DFT results

According to transition-state theory with Eckart tunneling on PW6B95-D3(BJ)//ωB97X-D3(BJ), the silylation channel of the gas-phase NbBr<sub>5</sub> + SiH<sub>2</sub>Cl<sub>2</sub> reaction leading to Nb(SiHCl<sub>2</sub>)Br<sub>4</sub> + HBr (remark: not checked against measurements) has a common logarithm of the high-pressure limiting rate coefficient in cm³ molecule⁻¹ s⁻¹ at 100 °C of -30.8, a common logarithm of the high-pressure limiting rate coefficient in cm³ molecule⁻¹ s⁻¹ at 200 °C of -27.5, a common logarithm of the high-pressure limiting rate coefficient in cm³ molecule⁻¹ s⁻¹ at 300 °C of -25.3 and a common logarithm of the high-pressure limiting rate coefficient in cm³ molecule⁻¹ s⁻¹ at 400 °C of -23.7.